Computed values

compound	space group	case	functional	remark	surface energy γ [J m-2]
AlIrTcTa	F-43m	(1 1 0)-oriented surface, t_film = 13.1 Å	r2SCAN	-	2.90
Al4PtRh3	P4/mmm	(1 1 0)-oriented surface, t_film = 6.2 Å	PET-MAD-S 1.6 (machine-learned potential)	-	1.76
HfNbCSn	P-3m1	(11-20) surface, 4.9 Å film	MACE-MPA-0 (machine-learned potential)	-	1.93
Zn4RhIrSi2	P-6m2	(11-20)-oriented surface, t_film = 10.1 Å	PET-MAD-S 1.6 (machine-learned potential)	doubtful: the cell's symmetry or starting geometry may have kept it from a lower structure	1.50
Ga2AuBa	R-3m	(11-20)-oriented surface, t_film = 4.4 Å	PET-OMat-S (machine-learned potential)	-	0.60
Mg2Cd3S5	I-4m2	(100) surface, 4.1 Å film	HSE06	-	0.40
PdSrTe	I41md	(1 1 0)-oriented surface, t_film = 4.7 Å	SCAN+rVV10	doubtful: it includes the strain energy of another functional's geometry	0.69
Zr4CuC2N	R-3m	(11-20) surface, 4.9 Å film	MACE-MPA-0 (machine-learned potential)	-	2.33
Bi2Mg6N	Fm-3m	(1 1 1)-oriented surface, t_film = 15.6 Å	PBEsol	-	0.58
Cu3AgCo3	R3m	(11-20)-oriented surface, t_film = 3.8 Å	PBEsol	-	1.99
Ni13V2	P-1	(0 1 0)-oriented surface, t_film = 11.4 Å	r2SCAN	-	3.00
Nb3ZrCN3	P3m1	(11-20)-oriented surface, t_film = 7.6 Å	PBEsol	-	3.03